Simulation summary

Compound, Case, Method, Remark, Intrinsic-atomic-orbital (IAO) charge of C (ground state) [e]
SiO2 on the polar faces of 4H-SiC (model 4), C atom (bonded to 1 C at 1.64 Å and 3 Si at 1.91 to 1.93 Å; 1.3 Å into the 4H-SiC from the interface at the Si face (0001) of 4H-SiC) in a stack, HSE06, one small model of the interface, -0.79